DFT results

With RPBE, we obtain for near-interface trivalent silicon (two Si back bonds, one O back bond), SiO2 on Si(001) (1.2 Å into the Si from interface 1, total charge 0, reaction: Si• + HCl → Si-Cl + H) (remark: one path at one site in one model; the released atom ends up bonded, not free; an end point may not be fully relaxed; the path dips below its start; not checked against measurements) a relative energy of the initial state (zero: separated neutral dangling bond and HCl gas molecule) of 1.10 eV. With LC-ωPBE, we obtain for a Si dangling bond with two C back-bonds and one N back-bond near the nitridated SiO2/4H-SiC(11-20) interface (0.6 Å into the 4H-SiC from interface 1, total charge 0, reaction: Si• + HCl → Si-Cl + H) (remark: one path at one site in one model; the start is hardly a minimum; the reactants have a lower arrangement; not checked against measurements) a relative energy of the initial state (zero: separated neutral dangling bond and HCl gas molecule) of 0.99 eV. With r²SCAN+rVV10, we obtain for an unsaturated Si bond with three Si back-bonds near the SiO2/Si0.75Ge0.25(001) interface, Si0.75Ge0.25 being strained to Si (0.8 Å into the Si0.75Ge0.25 from interface 2, total charge 0, reaction: Si• + HCl → Si-Cl + H) (remark: one path at one site in one model; the released atom ends up bonded, not free; not checked against measurements) a relative energy of the initial state (zero: separated neutral dangling bond and HCl gas molecule) of 0.78 eV, an apparent reaction barrier measured from the isolated neutral dangling bond and gaseous HCl of 1.14 eV, a FS energy referenced to the separated reactants, neutral dangling bond and gas-phase HCl of -0.04 eV and a ΔE_rxn (separated reactants → separated products) of 0.93 eV. Calculations on DB_Si (Ge2O back-bond configuration) near the Si0.75Ge0.25(001)/SiO2/HfO2 interface (Si0.75Ge0.25 at the in-plane lattice constant of Si) (0.4 Å into the Si0.75Ge0.25 from interface 4, the lower (001) face of Si0.75Ge0.25 against SiO2, total charge 0, reaction: Si• + HCl → Si-Cl + H) with HISS (remark: one path at one site in one model; the released atom ends up bonded, not free; not checked against measurements) yield a relative energy of the initial state (zero: separated neutral dangling bond and HCl gas molecule) of -0.36 eV, an apparent reaction barrier measured from the isolated neutral dangling bond and gaseous HCl of 0.64 eV and a ΔE_rxn (separated reactants → separated products) of 0.08 eV.